Si, substitutional Au complexed with substitutional Sb, charge +1, spin 1/2, about Cs symmetry, nucleus: Si with 4 Si at 2.35 to 2.37 Å, 6.07 Å from the atom with the most spin, mean of 2 alike by DFT-HSE06 (remark: the ground state is unsure; the isotropic part lacks core polarization) → eigenvalue of A(²⁹Si) closest to zero -10.3 MHz, intermediate-magnitude principal value of the ²⁹Si hyperfine tensor -11.2 MHz, ²⁹Si A-tensor eigenvalue of greatest magnitude -24.3 MHz
beta-SiC, Mg on the Si site, 3C polytype, charge -1, spin 1/2, about C3v symmetry, nucleus: Si with 4 C at 1.82 to 1.90 Å, 3.78 Å from the atom with the most spin, mean of 6 alike by DFT-HSE06 (remark: the isotropic part lacks core polarization) → eigenvalue of A(²⁹Si) closest to zero 2.16 MHz, intermediate-magnitude principal value of the ²⁹Si hyperfine tensor 2.77 MHz, ²⁹Si A-tensor eigenvalue of greatest magnitude 2.87 MHz